Ti4Ta2CN (space group P-3m1) was studied in r²SCAN, where its crystal density equals 8.537 g/cm^3, its nearest-neighbor distance averaged over all atoms equals 2.318 Å, its length of lattice vector a equals 2.982 Å, its unit cell dimension c equals 14.64 Å and its mean Ta-site bond distance (CN = 12) equals 2.993 Å.
Within PBEsol, ScRe2SiC (space group Cmcm, No. 63) is found to have a crystal density of 10.29 g/cm^3, a nearest-neighbor distance averaged over all atoms of 2.167 Å, a length of lattice vector a of 3.844 Å, a unit cell dimension b of 10.75 Å, a unit cell dimension c of 7.145 Å and a mean Sc-site bond distance (CN = 4) of 2.662 Å.
Mg2ZnO3 (space group P6_3mc, No. 186) was studied in LDA, where its crystal density equals 3.909 g/cm^3, its nearest-neighbor distance averaged over all atoms equals 1.952 Å, its length of lattice vector a equals 3.241 Å and its unit cell dimension c equals 15.13 Å.
HfW5N6 (space group P-31m) was studied in PBE, where its crystal density equals 15.63 g/cm^3, its nearest-neighbor distance averaged over all atoms equals 2.199 Å, its length of lattice vector a equals 4.990 Å, its unit cell dimension c equals 5.820 Å and its mean W-site bond distance (CN = 6) equals 2.204 Å.